Q: What does PBEsol give for Si: the Si(001) surface with 4 Cl and 2 Si added, structure 8227aa?
A: The energy relative to the starting structure is -0.55 eV.